Calculated properties

Calculations on a nanosheet of rhombohedral FeRuCl<sub>6</sub> (R3) (1 layer thick) with PBE (remark: doubtful: it includes the strain energy of another functional's geometry) yield an E<sub>form</sub> of -0.73 eV/atom.

With HSE03, we obtain for cubic ordered KBr<sub>0.75</sub>Cl<sub>0.25</sub> (Pm-3m) a calculated bandgap energy of 5.60 eV.

With PBEsol, we obtain for monoclinic ordered InP<sub>0.5</sub>As<sub>0.25</sub>Sb<sub>0.25</sub> (Cm) a mean atomic volume of 28.3 Å³/atom.

With PBEsol, we obtain for a (100) slab of orthorhombic YCrO<sub>3</sub> (yttrium chromite) (Pnma) (film thickness 11.1 Å) (remark: not the ground state) an E<sub>surf</sub> of 1.58 J/m^2.

Calculations on tetragonal TaRbCs<sub>2</sub>O<sub>8</sub> (I-42m) with LDA yield a density of 5.489 g cm⁻³, a mean nearest-neighbour (NN) spacing of 1.848 angstrom, a unit-cell parameter a of 7.205 angstrom, a c-axis lattice parameter of 7.695 angstrom, an average distance d<sub>avg</sub> from Rb to the 8 nearest atoms of 2.893 angstrom and an average distance d<sub>avg</sub> from Cs to the 8 nearest atoms of 2.993 angstrom.

With PBE, we obtain for a (101) slab of beta-cuprous mercuric iodide (film thickness 16.7 Å) a mean nearest-neighbour (NN) spacing of 2.635 angstrom, a film thickness (nucleus to nucleus) of 15.63 angstrom and a closest atom–atom distance of 2.545 angstrom.

Calculations on a (010) slab of monoclinic SiGe<sub>2</sub>N<sub>4</sub> (P2<sub>1</sub>/m) (film thickness 4.5 Å) with LDA yield a valence band maximum below the vacuum level of 6.27 eV.

Calculations on cubic Si<sub>4</sub>Ge<sub>3</sub>C (P-43m) with PBEsol yield a unit-cell parameter a of 5.232 angstrom.

With LDA, we obtain for a (001) slab of monoclinic Zn<sub>2</sub>Cu<sub>5</sub> (C2/m) (film thickness 11.6 Å) a mean density of states in a window of roughly ±0.2 eV centred on E<sub>F</sub> of 0.326 states/eV per atom.

Calculations on the (010) surface of ScAlN2 (Pmmn) (8.7 Å film) with LDA yield an electron affinity (EA) of 3.28 eV.

Calculations on PbSiC2 (P3m1) with SCAN yield a calculated largest gap near E<sub>F</sub> of 0.553 eV and a calculated gap between the highest occupied and lowest unoccupied levels of 0.553 eV.

Calculations on a (001) slab of monoclinic ZnAgCa (C2/m) (film thickness 15.9 Å) with PBEsol yield a mean nearest-neighbour (NN) spacing of 2.760 angstrom, a film thickness (nucleus to nucleus) of 13.77 angstrom and a closest atom–atom distance of 2.534 angstrom.

With LDA, we obtain for bismuth incorporated on the molybdenum sublattice (next to 2 S and 4 Se) in monoclinic MoSSe (Cm) (substituted fraction x = 1/8) (remark: doubtful) a M<sub>tot</sub> per cell of 0.010 Bohr magnetons and a maximum local spin moment of 0.003 Bohr magnetons.

Calculations on the (11-20) surface of TiTaC (P3m1) (10.7 Å film) with PBE yield a work function of 3.41 eV.

Calculations on a (100) slab of tetragonal Nb<sub>2</sub>SrPbO<sub>6</sub> (I-42m) (film thickness 11.5 Å) with PBE yield a mean density of states in a window of roughly ±0.2 eV centred on E<sub>F</sub> of 0.360 states/eV per atom.

Calculations on a (110) slab of cubic ZrSiO<sub>4</sub> (zirconium orthosilicate) (F-43m) (film thickness 5.8 Å) with PBE (remark: doubtful: it includes the strain energy of another functional's geometry) yield an E<sub>surf</sub> of 1.35 J/m^2.

With PBEsol, we obtain for tellurium incorporated on the phosphorus sublattice in cubic ordered SnAs<sub>0.75</sub>P<sub>0.25</sub> (Pm-3m) (substituted fraction x = 1/4) (remark: doubtful: it includes the strain energy of another functional's geometry) a substitution energy E<sub>sub</sub> of -0.45 eV.

With PBEsol, we obtain for a neutral silicon vacancy in hexagonal BaSi<sub>2</sub> (barium disilicide) (P6/mmm) (36-atom host supercell) a mean density of states in a window of roughly ±0.4 eV centred on E<sub>F</sub> of 0.494 states/eV per atom.

With rigid-ion Morse (force field), we obtain for a (100) slab of argutite (germanium oxide) (film thickness 6.6 Å) an E<sub>surf</sub> of 2.10 J/m^2.

With SevenNet-0 (machine-learned potential), we obtain for cubic ordered NaTa<sub>0.25</sub>Nb<sub>0.75</sub>O<sub>3</sub> (Im-3m) an elastic-constant Debye temperature T<sub>D</sub> of 626.4 K.

With PBEsol, we obtain for neutral niobium on the tantalum site (site 1 of 2) in monoclinic VNbTa<sub>2</sub>O<sub>10</sub> (Pm) (28-atom host supercell) a mean outward NN displacement Δr around the defect of 0.002 angstrom and a displacement d<sub>max</sub> of the most displaced host atom of 0.024 angstrom.

With LDA, we obtain for a (100) slab of tetragonal GaInTe<sub>5</sub> (I-4) (film thickness 7.9 Å) (remark: doubtful: it includes the strain energy of another functional's geometry) an E<sub>surf</sub> of 0.32 J/m^2.

With r²SCAN, we obtain for rhombohedral Cu<sub>5</sub>CoS<sub>8</sub> (R-3m) a mean atomic volume of 16.1 Å³/atom.

Experiment gives bulk NbN (phase not stated) a band gap of 0 eV (a metal, no gap). With HSE06@PBE, we obtain for a (110) slab of tetragonal NbN (niobium mononitride) (I4<sub>1</sub>md) (film thickness 7.1 Å) a calculated bandgap energy of 0.41 eV.